Q: What does HSE06 on r2SCAN geometries give for an O atom (bonded to 3 In and 1 Zn at 2.06 to 2.20 Å) in non-crystalline InGaZnO4 (defect-free, quenched sample 3) (remark: such values missed their lab check; a learned potential made the glass)?
A: The oxygen-17 quadrupolar coupling C_Q is 2.12 MHz.